DFT results

| compound | symmetry | case | method | remark | formation energy per atom [eV atom⁻¹] |
|---|---|---|---|---|---|
| Cs2TaBr3ClI2 | Fmm2, no. 42 | - | MACE-MPA-0 (machine-learned potential) | - | -1.44 |
| Pt3In2Sb | Cmcm, no. 63 | - | GGA-PBEsol | - | -0.51 |
| Mg4PtSn | R-3m, no. 166 | - | HSE06 | - | -0.41 |
| WMo2ReS8 | Cm, no. 8 | - | MACE-MPA-0 (machine-learned potential) | doubtful: it includes the strain energy of another functional's geometry | -0.74 |
| YRhAl5 | P4/mmm, no. 123 | - | r²SCAN | - | -0.67 |
| Zr4CuSe4S4 | F-43m, no. 216 | - | LDA | doubtful: it includes the strain energy of another functional's geometry | -1.40 |
| Sc3Sb2Te | C2/m, no. 12 | - | OFR2 | doubtful: it includes the strain energy of another functional's geometry | -1.14 |
| Ba2ZnO3 | C2/c, no. 15 | - | rVV10 | doubtful: it includes the strain energy of another functional's geometry | -2.45 |
| Ta3VMn2Os2 | I4mm, no. 107 | - | RPA@r2SCAN | - | -0.28 |
| LaPt2Ge | Pnma, no. 62 | - | r2SCAN+SOC | doubtful: it includes the strain energy of another functional's geometry | -1.02 |
| HfTiCu | P4/nmm, no. 129 | - | GGA-PBEsol | - | -0.14 |
| FeNi6 | Immm, no. 71 | - | r²SCAN | doubtful: it includes the strain energy of another functional's geometry | -0.04 |
| ordered CuSbSe0.75S0.25Te | Pm, no. 6 | - | rev-vdW-DF2 | - | -0.11 |
| lutetium stannate | Fd-3m, no. 227 | - | MACE-MPA-0 (machine-learned potential) | - | -2.76 |
| ordered Zn0.375Cd0.125Hg0.5Te | Cm, no. 8 | - | PET-OMAD-S (machine-learned potential) | - | -0.25 |
| Ta2RuPt | I4/mmm, no. 139 | - | r²SCAN | - | -0.52 |
| Au2Cu | I4/mmm, no. 139 | - | OFR2 | doubtful: it includes the strain energy of another functional's geometry | -0.04 |
| V4Ru4Ni5 | I4/m, no. 87 | - | GGA-PBEsol | - | -0.15 |
| Co5Ga4Ge | P4/mmm | - | HSE06 | doubtful: it includes the strain energy of another functional's geometry | -0.11 |
| TaMoS3Se | Pmc2_1, no. 26 | freestanding sheet, 1 layer | LDA | doubtful: it includes the strain energy of another functional's geometry | -1.00 |
| Mg3InO | Pm-3m | - | LDA | - | -1.11 |
| SnPt2STe2Se3 | Cm, no. 8 | - | PET-MAD-S 1.6 (machine-learned potential) | doubtful: it includes the strain energy of another functional's geometry | -0.40 |
| ordered BaMg2Te2.5S0.5 | C2, no. 5 | - | rVV10+SOC | doubtful: it includes the strain energy of another functional's geometry | -1.20 |
| MgBe2Te3 | Cc, no. 9 | - | PBEsol+D3(BJ) | doubtful: it includes the strain energy of another functional's geometry | -0.40 |
| Zr2Pt2Te3Se5 | Pm | - | MACE-MPA-0 (machine-learned potential) | doubtful: it includes the strain energy of another functional's geometry | -0.80 |
| Cu4CoSi2S7 | C2, no. 5 | - | LDA | not the ground state; doubtful: it includes the strain energy of another functional's geometry | -0.52 |
| CdCoOS | P4/nmm, no. 129 | - | HSE06 | doubtful: it includes the strain energy of another functional's geometry | -0.77 |
| Ag3I2ClBr6 | C2/m | - | HSE06 | - | -0.30 |
| HfTa2WC4 | Cm, no. 8 | - | rVV10 | doubtful: it includes the strain energy of another functional's geometry | -0.48 |
| ordered CuCNSe0.25S0.75 | R3m, no. 160 | - | HSE06 | - | 0.13 |
| scandium orthoniobate | C2/c, no. 15 | - | GAM | doubtful: it includes the strain energy of another functional's geometry | -2.62 |
| CaZn3PS2Cl | Immm, no. 71 | - | GGA-PBEsol | - | -0.73 |